Task: estimate the HSE06 on r2SCAN geometries result for a Ga atom (bonded to 4 O; 3.56 Å from the defect) at an O vacancy (charge +2; the missing O was bonded to 3 In and 1 Ga; nearest metals In at 2.3 Å, In at 2.3 Å, Ga at 2.5 Å, In at 2.9 Å and Ga at 3.6 Å) in amorphous In-Ga oxide (In:Ga = 1:2) (remark: such values missed their lab check; a learned potential made the glass; includes a lasting rearrangement of the glass).
Answer: C_Q(⁷¹Ga) -22.1 MHz

Q: What does r2SCAN with semicore states give for an O atom (bonded to 3 Ga at 1.85 to 1.99 Å) in amorphous InGaO_x (In/Ga = 1/5) (quenched, defect-free, sample ID 7) (remark: such values missed their lab check; a learned potential made the glass)?
A: The oxygen-17 quadrupolar coupling C_Q is 6.53 MHz.

Task: estimate the hybrid DFT (HSE06) result for tetragonal P42/nmc HfO2 with Y and P substituting 6.25% and 6.25% of the cations, respectively (fully relaxed, single Hf28Y2P2O64 SQS) (remark: not checked against measurements; the tetragonal cell is distorted, and is tetragonal only on average).
Answer: one third of the trace of the optical dielectric tensor 4.27

Q: What does r2SCAN ΔSCF give for an O atom (of a hydroxyl; neighbours Ga at 2.05 Å (which has 5 O), In at 2.20 Å (6 O), In at 2.47 Å (5 O); H at 1.000 Å; 1.0 Å from the defect) at interstitial H (charge +1; as a hydroxyl; nearest metals Ga at 2.4 Å, In at 2.6 Å, In at 2.7 Å, In at 2.9 Å and In at 3.1 Å) in amorphous InGaO_x (In/Ga = 3/1) (remark: a learned potential made the glass; without the cell's charged background, about 0.2 eV higher per unit of positive charge)?
A: The O 1s XPS binding energy shift vs. the mean over O atoms in the defect-free film is 1.21 eV.